{"compound": "trimolybdenum silicide (Mo3Si)", "space_group": "Pm-3n", "system": "structure type Cr3Si, tensile axis ∥ [110], other σij = 0", "method": "DFT-r2SCAN", "initial modulus of elasticity [GPa]": 334}
{"compound": "ZrN", "space_group": "Fm-3m", "system": "in compression along [110], other stresses relaxed", "method": "DFT-r2SCAN", "initial modulus of elasticity [GPa]": 357}